DFT results

vacancy-ordered double perovskite Cs2HfBr6 by DD-r²SCANH with spin-orbit coupling -> theoretical band gap E_g 5.62 eV
chalcopyrite BeGeP2 by hybrid DFT (HSE06) -> theoretical band gap E_g 1.60 eV